Calculated properties

* Ag1 Na2 Rb1 S1 Se1 (Imm2, #44): GGA-PBEsol hole effective mass (harmonic mean over directions) 0.415 m0
* Hg2STe (P-4m2): PBEsol+D3(BJ) cell volume per atom 28.9 Å³/atom
* Bi1 Fe2 Nb1 O6 (R3, #146): rVV10 max. atomic spin moment ms 3.512 μB
* Nb1 Pd1 (P4/mmm, #123): SG4 theoretical band gap 0.00 eV
* H4 Li1 Na3 S4 (P1, #1), fixed Na3LiH4Se4 cell: DD-PBE0 theoretical direct band gap 6.046 eV
* 1T-Li2NiO2: BLYP max. atomic spin moment ms 1.531 μB
* Hg5 S1 Te4 (Imm2, #44): PET-OMAD-S (machine-learned potential) modulus of rigidity (Hill average) 12.58 GPa, E_VRH 34.31 GPa, Poisson's ratio from the Hill-averaged bulk and shear moduli 0.364, polycrystalline P-wave velocity 2.730 km/s, transverse wave speed cT in a polycrystalline solid 1.263 km/s, Debye temperature from elastic constants 132.7 K
* Al2 O6 Sr1 Ti1 (R-3, #148): GGA-PBEsol total (electronic + ionic) dielectric constant 16.9
* Os1 V4 W1 (Cmmm, #65): PET-OMat-S (machine-learned potential) bulk modulus B 233 GPa
* Ce2 Ru2 Zn1 (Immm, #71): r²SCAN+rVV10 near-Fermi-level density of states (DOS, window half-width ≈ 0.2 eV) 1.205 states/eV per atom
* Cu2 Hg1 S1 Sn1 Te3 (Cm, #8): PET-OMat-S (machine-learned potential) enthalpy of formation -0.18 eV atom⁻¹
* zinc-blende magnesium selenide, (111) plane strained biaxially by -1.2%: DD-r²SCANH theoretical direct band gap 4.601 eV; vs experiment: unstrained MgSe (zincblende, F-43m): band gap = 4.0 eV